DFT results

## ordered Sc₀.₁₂₅Al₀.₈₇₅N (Cm, No. 8), Hᵢ, ordered alloy, chemical potentials referenced to the elemental phases
rev-vdW-DF2 with HSE06 band edges results
remark: a lower state may be missing; not checked against measurements
E_form (E_F at midgap): 0.94 eV
most stable charge state with the Fermi level at midgap: 1 e

## Ir adatom on suspended graphene with a double vacancy in which 4 of the edge carbons are substituted by N
r2SCAN+rVV10 results
remark: not checked against measurements; the atom falls into the opening, which then holds it; leaving the opening costs more
barrier to cross the sheet from its landing position: 0.00 eV

## surface decomposition of SiF₃I* to SiF₃* + I* on the Si termination of tetragonal-phase MoSi₂(112)
harmonic transition-state theory on RPBE//rev-vdW-DF2 results
remark: the reactant is unbound in this method, so this means little
log10(k_1/s⁻¹), forward step, T = 200 °C: 7.5
log10(k_1/s⁻¹), forward step, T = 300 °C: 8.3
log10(k_1/s⁻¹), forward step, T = 400 °C: 8.9

## reaction C2* → 2 C* on Si-terminated HfSi(210) (axes b < c < a)
harmonic transition-state theory on r2SCAN+rVV10//rev-vdW-DF2 results
remark: the same calculation in rev-vdW-DF2 missed its lab check on barriers; the surface itself rearranges; the saddle has no imaginary mode on a rigid slab; a lower minimum than the products' lies just after the saddle
log10(k_rev/s⁻¹) at 300 °C, per site at unit coverages: 10.1

## Ru(0001), with a quarter layer of O in hcp hollows (2×2), surface Ru atom (bonded to O and 9 Ru, and to Br of the adsorbate; 1.2 Å below the adsorbate-free surface's top heavy atom; one of 3 alike) beside intact adsorbed HfBr4, coverage 0.99 per nm²
r2SCAN ΔSCF on r2SCAN+rVV10 geometries results
remark: its lab check passed, but had no case like this; partly dissociated, with a bond stretched by over 18%; a bond of the surface opens
ruthenium 3d5/2 electron binding energy below the Fermi level after calibration against a single experimental peak: 280.08 eV
Ru 3d5/2 BE shift from the substrate signal: 0.08 eV
initial-state part of BE(Ru 3d5/2) − BE(substrate Ru 3d5/2): 0.18 eV
Ru 3d5/2 core-level shift from the substrate line (final-state part only): -0.10 eV

## bare NiAl(110) surface, F atom (bonded to C; one of 3 alike) of intact adsorbed CF3, 1.08 nm⁻² coverage
r2SCAN+rVV10 results
remark: at best metastable, as a reacted form is lower
F–C bond length: 1.36 Å
vertical position with respect to the top non-H surface atom prior to adsorption: 2.8 Å

## P42/mnm phase of SnO₂ containing 1.1×10²¹ tantalum atoms per cm³ in place of 4.17% of its tin atoms, periodically repeated neutral dopants, lattice constants fixed at the undoped r2SCAN values, no SOC
TASK on r2SCAN geometries results
remark: not checked against measurements
mean energy of the lowest Ta d level in the conduction band (above the valence band edge): 4.14 eV
bottom of the lowest Ta d level in the conduction band (above the valence band edge): 4.08 eV
top of the lowest Ta d level in the conduction band (above the valence band edge): 4.31 eV
filling of the lowest Ta d level in the conduction band: 0.0 %
share on Ta of the lowest Ta d level in the conduction band: 60 %

## amorphous SiO₂ surface bearing 4.1 OH groups per nm², reaction aniline → NHPh* + H* (by N-H scission, opening one of the surface's Si-O bonds), simulation cell cross-section 1.45 nm²
rev-vdW-DF2//r2SCAN+rVV10 results
remark: not checked against measurements; one patch of a glass that a learned potential made; the slab has a lower form
reaction energy to the adsorbed products, relative to the separated reactants: -0.35 eV

## reaction Mo(N(CH3)2)2(NH)* → Mo(N(CH3)2)(NH)* + N(CH3)2* on Mo/N-terminated β-Mo2N(001)
harmonic transition-state theory on optB88-vdW//rev-vdW-DF2 results
remark: the same calculation in rev-vdW-DF2 missed its lab check on barriers; only an estimate, as no saddle converged
log10(k_1/s⁻¹), forward step, T = 200 °C: 7.6
log10(k_1/s⁻¹), forward step, T = 300 °C: 8.5
log10(k_1/s⁻¹), forward step, T = 400 °C: 9.2
log10(k_rev/s⁻¹) at 300 °C, per site at unit coverages: 7.8

## solid B3N3H3Br3 (SMILES BrB1NB(Br)NB(Br)N1), molecular crystal, SG Pnma, 4 f.u./primitive cell
rev-vdW-DF2 results
ρ: 2.689 g/cc
shortest of the three unit-cell edge lengths: 4.039 Å
second-longest unit-cell edge: 13.800 Å
largest unit cell dimension: 14.058 Å
lowest optic mode frequency at the Brillouin-zone centre: 13 cm-1

## Br substituting for one Rh atom in the outermost plane of stepped Rh(211), relaxed Br position: off-site
rev-vdW-DF2 results
h_Br above the clean-surface top atomic plane: 1.35 Å
Δr(Br) relative to the lattice site: 2.24 Å
shortest Br–Rh distance: 2.50 Å
AIM atomic charge q_Br: -0.28 e
maximum host-atom displacement: 0.10 Å

## amorphous phase of In-Ga-Zn-O with 2:1:2 cation stoichiometry, O atom (bonded to 3 In at 2.07 to 2.20 Å), non-defective cell, melt-quench realization 1
r²SCAN results
remark: such values missed their lab check; a learned potential made the glass
¹⁷O NMR quadrupolar coupling parameter C_Q: 4.26 MHz
electric field gradient asymmetry parameter: 0.77

## gas-phase reaction BEtCl2 → BHCl2 + C2H4
ωB97M-V//PBE0-D3(BJ) results
remark: this method missed its lab check
single-step barrier height in enthalpy at 298 K: 181.0 kJ mol⁻¹
one-step activation free energy at 298 K and 1 bar: 185 kJ mol⁻¹
one-step activation free energy at 500 K and 1 bar: 188 kJ mol⁻¹
one-step activation free energy at 700 K and 1 bar: 190 kJ mol⁻¹

## adsorbate-free Co(0001), C atom (in C7H10Pt; bonded to H and 2 C, and to 2 Co of the surface) of reacted Pt(MeCp)Me3 (split into C7H10Pt (on Co) and 2 × CH3 (on Co)), 1.19 nm⁻² coverage
PBEsol ΔSCF on r2SCAN+rVV10 geometries results
remark: not checked against measurements; other products may be lower
core-level C 1s binding-energy shift (relative to C bonded to H, 2 C and Pt in gaseous Pt(MeCp)Me3, 1.41, 1.43 and 2.33 Å from its heavy neighbours, after adding the adsorbate-free surface's work function): -0.88 eV

## interstitial F at the metastable form of the coincidence interface of Al3Sc(111) with N-terminated wurtzite AlN(000-1), solute coverage 1 atom per 1.16 nm², 4:13 coincidence cell, 13.9° rotation, AlN strained 3.2% and 3.2%
PBEsol results
remark: not checked against measurements; an idealized interface, with no sites tried inside the AlN; the clean interface may be only metastable
ΔE_seg for the preferred segregation site, vs an interstitial site in bulk Al₃Sc (<0 = bound): -2.42 eV

## amorphous Al₂O₃ surface bearing 7.2 OH groups per nm², MoO2Cl2 adsorbed on a full inhibitor layer of ethanethiol (bound by EtSH + OH* → C2H5S* + H2O; 4.5 per nm²), less one molecule per cell,, at a gas pressure of 10 Pa, in a 1.11 nm² simulation cell
transition-state theory on rev-vdW-DF2//r2SCAN+rVV10 results
remark: not checked against measurements; one patch of a glass that a learned potential made; the slab has a lower form; with estimated vibrations
log10 of the equilibrium site occupancy (fraction of sites) by the intact molecule at 400 °C, neglecting reactions: -6.8

## a free-standing (001) film of 6 cation layers cut from polar orthorhombic (Pca21) HfO2, polar axis c, 1×2 cell, with 1 × (OH⁻ added on the positive face and H⁺ added on the negative face) per 52 Å² cell
r2SCAN+rVV10 results
remark: not checked against measurements
mean QTAIM charge of the cations in cation plane 1 from the surface at the positive end of the polarization: 2.60 e
mean QTAIM charge of the cations in cation plane 2 from the surface at the positive end of the polarization: 2.65 e
mean QTAIM charge of the cations in cation plane 3 from the surface at the positive end of the polarization: 2.65 e
mean QTAIM charge of the cations in cation plane 4 from the surface at the positive end of the polarization: 2.66 e
mean QTAIM charge of the cations in cation plane 5 from the surface at the positive end of the polarization: 2.66 e
mean QTAIM charge of the cations in cation plane 6 from the surface at the positive end of the polarization: 2.58 e

## gaseous Si(NMe2)4, name: tetrakis(dimethylamino)silane
ωB97M-V without VV10//ωB97X-D3(BJ) results
remark: not checked against measurements
rotationally averaged electronic polarisability in the static limit: 23.6 Å^3

## slab model of the orthorhombic Pbcn Hf₀.₅Zr₀.₅O₂ (111) surface (free-standing, 3 cation layers), indexed with a = 4.9 Å, b = 5.7 Å, c = 5.2 Å, alternating Hf/Zr layers, no adsorbates
LDA on r2SCAN+rVV10 geometries results
remark: not checked against measurements; it may have no barrier to the lower form; only metastable
γ_surf (mean of both faces): 1.49 J m⁻²
excess energy over the monoclinic bulk crystal (space group P21/c): 942.5 meV per cation
size of the vacuum-level shift from one face to the other: 0.08 eV

## the second transition state in the aqueous cleavage of the Si-H bond of SiH(SiH3)2-H (a cluster model of silicon) by HF2⁻, no further explicit waters, etchant at 1 mol/L, associative path; at this point: Si-H breaks and H transfer
B3LYP-D4/C-PCM results
Si-H bond distance (bond to the leaving group): 2.030 Å
modulus of the imaginary frequency ω_i: 347 cm-1

## wet-etch step in which liquid water breaks the SiHF-Si bond on a Si(100)-like edge of the H-capped Si10 cage, in neat water with 3 additional explicit waters, associative route
ωB97M-V/SMD//B3LYP-D4 results
remark: this method missed its lab check
overall free-energy barrier ΔG‡ (25 °C, largest climb from the reactants or any earlier minimum): 72.9 kJ mol⁻¹
per-bond log10 TST rate (rate in s⁻¹) in water alone at T = 25 °C: 0.0

## TiO₂ (rutile), (101) film coherently strained to RhO₂, space group P21/c, ideal rutile axes, single domain, T = 0 K, constant strain
PBEsol results
remark: the same calculation in r2SCAN+rVV10 missed its lab check; functionals disagree over twofold along one direction; undoped rutile TiO2 comes out much too soft
lowest principal value of the static dielectric constant κ: 191
middle principal value of the diagonalised static permittivity tensor: 262
largest eigenvalue of the static dielectric tensor: 620

## Si, Hfᵢ, charge +2, spin 1, about C3v symmetry, nucleus: Si with 4 Si at 2.34 to 2.45 Å and 1 Hf at 2.85 Å, 2.85 Å from the atom with the most spin, mean of 3 alike
HSE06 results
remark: the ground state is unsure; the isotropic part lacks core polarization
isotropic HFCC of ²⁹Si: -5.03 MHz
anisotropic HF interaction constant b for ²⁹Si (defined by A∥ = a + 2b): -6.60 MHz

## gas-phase ion-pair formation e⁻ + Hf(NMe2)3(OH) → Hf(NMe2)2(OH)⁺ + NMe2⁻ + e⁻
B2GP-PLYP-D3(BJ)//ωB97X-D3(BJ) results
remark: not checked against measurements
thermodynamic energy threshold E_thr at 0 K: 9.22 eV

## wurtzite AlN with germanium substituted on 18.8% of cation sites and a compensating cation-vacancy concentration of 6.25% of cation sites, zero stress, one Al₃₆Ge₉N₄₈ special quasirandom structure (SQS)
LDA results
remark: the same calculation in HSE06 missed its lab check
calculated energy gap (counting any defect levels): 2.59 eV

## Si₂₈B₆P₄O₇₅ model of BPSG with three B and two P for every 14 Si, one Ar atom, at the bottleneck of a single glass model, ring made of 7 Si, 1 B and 8 O, centered 1.64 Å from the nearest atom of the undeformed glass, closest gas–glass pair Ar–B at 2.52 Å
r2SCAN+rVV10 results
remark: the glass is a bond-switching model
jump length across the barrier: 4.6 Å
maximum host-atom displacement between the endpoints of the migration step: 1.3 Å
activation energy for that single hop out of the shallower well (coarser computational settings): 0.13 eV
diffusion barrier of that individual hop from its more stable site, with coarser settings: 1.32 eV

## gaseous Ga(OAc), name: (acetato)gallium
binary-encounter-Bethe (BEB) theory on Hartree-Fock orbitals with an ωB97M-V threshold results
remark: not checked against measurements
maximum total ionisation cross section by electron impact: 9.73 Å²
electron energy at the ionization cross section maximum: 86 eV

## Heusler AlScPd₂ (Fm-3m, No. 225)
r2SCAN + Boltzmann transport results
remark: this method missed its lab check; the phonons aren't converged; the lattice has imaginary phonons at 295 K in one or more functionals
λ_mfp at 295 K, from ρλ/ρ_e-ph: 4.58 nm
current-weighted mean electron scattering length λ_mfp at 295 K: 5.42 nm

## gas-phase electron-impact dissociative ionization SbBr + e⁻ → Sb⁺ + Br + 2e⁻
r2SCAN-D4//ωB97X-D3(BJ) results
remark: not checked against measurements; an atom's spin-orbit lowering may be too small
thermodynamic energy threshold E_thr at 0 K: 11.63 eV

## planar-constrained hexagonal h-AlN with 8.33% of the cations replaced by B, epitaxially strained to the (0001) plane of the wurtzite phase at +3% biaxial strain, single Al₄₄B₄N₄₈ SQS
r²SCAN results
remark: not checked against measurements
energy relative to the wurtzite film: 238.7 meV per formula unit

## amorphous form of In₂O₃, In atom (bonded to 6 O at 2.09 to 2.29 Å), non-defective cell, melt-quench realization 3
HSE06 on r2SCAN geometries results
remark: such values missed their lab check, which had only other elements; a learned potential made the glass
¹¹⁵In quadrupole coupling C_Q (eQV_zz/h): -285 MHz

## ZnInGaO4 (R3m), Hf on Ga's site
HSE06 + a hydrogenic model with r2SCAN's band mass results
remark: spin-orbit coupling matters here, and is left out; less sure for a partly filled d or f shell; the host's gap may be too narrow; this method missed its lab check
E(+1/0) - E_VBM: 3.01 eV
E_CBM - E(+1/0): 0.03 eV